First-principles data

BeZn<sub>4</sub>Se<sub>2</sub>Te<sub>3</sub> [Cm] (at a pressure of 1 GPa) was studied in r²SCAN, where its lattice parameter along the a axis equals 21.33 Å, its lattice parameter b equals 4.111 Å, its unit-cell edge length c equals 5.803 Å, its D<sub>calc</sub> equals 5.501 g/cm^3, its average nearest-neighbour interatomic distance equals 2.439 Å and its smallest first-neighbour distance of tellurium equals 2.450 Å.
Within r²SCAN, LaScNi<sub>2</sub> [Amm2] is found to have a lattice parameter along the a axis of 4.317 Å, a lattice parameter b of 3.589 Å, a unit-cell edge length c of 9.989 Å, a D<sub>calc</sub> of 6.463 g/cm^3 and an average nearest-neighbour interatomic distance of 2.644 Å.
HfRu<sub>2</sub>Sb [P4/mmm] was studied in r²SCAN, where its lattice parameter along the a axis equals 4.371 Å, its unit-cell edge length c equals 3.478 Å, its D<sub>calc</sub> equals 12.55 g/cm^3 and its average nearest-neighbour interatomic distance equals 2.793 Å.
Pb3Sn3S4Se2 [P3m1] (-1% uniaxial strain along [0001]) was studied in r²SCAN (remark: doubtful: the cell may not be fully relaxed), where its lattice parameter along the a axis equals 4.208 Å.
MgZn4O5 [C2/m] was studied in HSE, where its lattice parameter along the a axis equals 9.989 Å, its lattice parameter b equals 3.015 Å, its unit-cell edge length c equals 7.378 Å, its D<sub>calc</sub> equals 6.283 g/cm^3, its average nearest-neighbour interatomic distance equals 2.119 Å and its lattice parameter β (conventional cell) equals 119.5 °.
BaCu<sub>4</sub>As<sub>2</sub> [Cmmm] was studied in r²SCAN, where its lattice parameter along the a axis equals 4.086 Å, its lattice parameter b equals 15.34 Å, its unit-cell edge length c equals 4.124 Å, its D<sub>calc</sub> equals 6.957 g/cm^3, its average nearest-neighbour interatomic distance equals 2.546 Å and its smallest first-neighbour distance of copper equals 2.390 Å.
CsZnAs [C2/m] (at a pressure of 4 GPa) was studied in r²SCAN, where its lattice parameter along the a axis equals 13.78 Å, its lattice parameter b equals 4.106 Å, its unit-cell edge length c equals 6.202 Å, its D<sub>calc</sub> equals 5.309 g/cm^3, its average nearest-neighbour interatomic distance equals 2.765 Å and its smallest first-neighbour distance of arsenic equals 2.388 Å.
MgCdS<sub>2</sub> [R3m] was studied in r²SCAN, where its lattice parameter along the a axis equals 4.080 Å, its unit-cell edge length c equals 19.96 Å, its D<sub>calc</sub> equals 3.476 g/cm^3, its average nearest-neighbour interatomic distance equals 2.471 Å, its smallest first-neighbour distance of magnesium equals 2.442 Å and its distance from magnesium to the furthest atom in its first coordination sphere equals 2.469 Å.
Within HSE06+D3, TlCl<sub>2</sub>Br [Cm] (at a pressure of 1.5 GPa) is found to have a lattice parameter along the a axis of 6.600 Å, a lattice parameter b of 11.38 Å, a unit-cell edge length c of 6.323 Å, a D<sub>calc</sub> of 5.281 g/cm^3, an average nearest-neighbour interatomic distance of 2.613 Å and a smallest first-neighbour distance of thallium of 2.576 Å.
MnCuZn<sub>6</sub> [P4/mmm] ((001) plane strained biaxially by +1%) was studied in r²SCAN, where its lattice parameter along the a axis equals 4.000 Å, its unit-cell edge length c equals 6.793 Å, its D<sub>calc</sub> equals 7.803 g/cm^3, its average nearest-neighbour interatomic distance equals 2.608 Å, its smallest first-neighbour distance of zinc equals 2.592 Å and its distance from zinc to the furthest atom in its first coordination sphere equals 2.829 Å.
Within r²SCAN, Na<sub>2</sub>LiO<sub>3</sub> [Cm] is found to have a lattice parameter along the a axis of 5.971 Å, a lattice parameter b of 10.96 Å, a unit-cell edge length c of 4.939 Å, a D<sub>calc</sub> of 2.236 g/cm^3, an average nearest-neighbour interatomic distance of 1.823 Å and a lattice parameter β (conventional cell) of 111.9 °.
Al<sub>5</sub>As<sub>3</sub>Sb<sub>2</sub> [Imm2] ((001) plane strained biaxially by +1%) was studied in r²SCAN, where its lattice parameter along the a axis equals 4.199 Å, its lattice parameter b equals 21.05 Å, its unit-cell edge length c equals 5.799 Å, its D<sub>calc</sub> equals 3.909 g/cm^3, its average nearest-neighbour interatomic distance equals 2.506 Å and its smallest first-neighbour distance of aluminum equals 2.471 Å.